DFT results

Task: estimate the PBEsol result for the band of the O-H stretch of weakly hydrogen-bonded OH bonded to Si (the higher in wavenumber of 2 such; 2 modes per cell) at the reacting site before the step O-H* + SiMe3(NEt2) → O-SiMe2(NEt2)* + CH4 on (101) surface of α-cristobalite SiO2 with 4.9 Q³ silanols/nm² (computational cell 1.6 nm² in area) (remark: not checked against measurements).
Answer: out-of-plane IR intensity per cell 2.9 km/mol